{"compound": "Ag3Cu", "space_group": "P-6m2", "system": "(11-20) surface, 4.2 Å film", "method": "r2SCAN", "γ_surf [J/m^2]": 1.1}
{"compound": "Sc8C3Se3O", "space_group": "R-3m, #166", "system": "neutral nitrogen in an interstitial position, 30 atoms per supercell", "method": "HSE06", "near-Fermi-level density of states (DOS, window half-width ≈ 0.4 eV) [states/eV per atom]": 0.222}